{"formula": "gaseous ZrI4", "case": "name: zirconium tetraiodide", "xc": "CCSD(T)//ωB97X-D3(BJ)", "ionisation energy (vertical) [eV]": 9.42}
{"formula": "gaseous SnCl3(NCO)", "case": "name: trichloro(isocyanato)tin", "xc": "PBE0-D3(BJ)//ωB97X-D3(BJ)", "remark": "not checked against measurements", "ionisation energy (vertical) [eV]": 11.23, "adiabatic ionisation energy [eV]": 10.75, "vertical first electron affinity [eV]": 1.30, "electron affinity (adiabatic) [eV]": 2.57, "anion VDE [eV]": 3.86}
{"formula": "gaseous SFCl", "case": "name: chlorofluorosulfur", "xc": "B2GP-PLYP-D3(BJ)//ωB97X-D3(BJ)", "remark": "not checked against measurements", "ionisation energy (vertical) [eV]": 9.78, "anion VDE [eV]": 3.58}
{"formula": "gaseous NiHF", "case": "name: fluorohydridonickel", "xc": "ωB97M-V//ωB97X-D3(BJ)", "remark": "not checked against measurements; not a one-electron transition, so may not be a spectrum's first strong band", "ionisation energy (vertical) [eV]": 11.67}
{"formula": "gaseous WF5(SH)", "case": "name: pentafluoro(sulfanyl)tungsten", "xc": "ωB97M-V//ωB97X-D3(BJ)", "remark": "not checked against measurements", "ionisation energy (vertical) [eV]": 10.99, "adiabatic ionisation energy [eV]": 9.97, "vertical first electron affinity [eV]": 2.97, "electron affinity (adiabatic) [eV]": 3.43, "anion VDE [eV]": 3.92}
{"formula": "gaseous HfF4(AsH3)", "case": "name: (arsine)tetrafluorohafnium", "xc": "ωB97M-V//ωB97X-D3(BJ)", "remark": "not checked against measurements", "ionisation energy (vertical) [eV]": 11.46, "adiabatic ionisation potential (AIP) for forming the cation as weakly bound fragments [eV]": 9.61, "electron affinity (adiabatic) [eV]": 0.22, "anion VDE [eV]": 1.43}
{"formula": "gaseous AlCl(SMe)", "case": "name: chloro(methanethiolato)aluminium", "xc": "PBE0-D3(BJ)//ωB97X-D3(BJ)", "remark": "not checked against measurements", "ionisation energy (vertical) [eV]": 8.21, "adiabatic ionisation energy [eV]": 7.32, "vertical first electron affinity [eV]": 1.44, "electron affinity (adiabatic) [eV]": 1.98, "anion VDE [eV]": 2.37}
{"formula": "gaseous IrClBr3", "case": "name: tribromochloroiridium", "xc": "B2GP-PLYP-D3(BJ)//ωB97X-D3(BJ)", "remark": "not checked against measurements; a ground state's spin is unsure", "ionisation energy (vertical) [eV]": 8.83, "adiabatic ionisation energy [eV]": 8.61, "vertical first electron affinity [eV]": 3.34, "electron affinity (adiabatic) [eV]": 4.22}
{"formula": "gaseous La(SMe)3", "case": "name: tris(methanethiolato)lanthanum", "xc": "B2GP-PLYP-D3(BJ)//ωB97X-D3(BJ)", "remark": "not checked against measurements", "ionisation energy (vertical) [eV]": 8.57, "adiabatic ionisation energy [eV]": 7.62, "vertical first electron affinity [eV]": 0.87, "electron affinity (adiabatic) [eV]": 0.96, "anion VDE [eV]": 1.01}
{"formula": "gaseous PF3", "case": "name: phosphorus trifluoride", "xc": "r2SCAN-D4//ωB97X-D3(BJ)", "remark": "this method's mean absolute error is over its lab check's limit", "ionisation energy (vertical) [eV]": 11.82}
{"formula": "gaseous VO(NH2)3", "case": "name: triamidooxovanadium", "xc": "CCSD(T)//ωB97X-D3(BJ)", "remark": "not checked against measurements; spin-contaminated", "ionisation energy (vertical) [eV]": 8.88, "adiabatic ionisation energy [eV]": 8.49}
{"formula": "gaseous IrBr(CO)2", "case": "name: bromodicarbonyliridium", "xc": "ωB97M-V//ωB97X-D3(BJ)", "remark": "not checked against measurements", "ionisation energy (vertical) [eV]": 9.39, "adiabatic ionisation energy [eV]": 9.14, "vertical first electron affinity [eV]": 1.66, "electron affinity (adiabatic) [eV]": 2.10, "anion VDE [eV]": 2.61}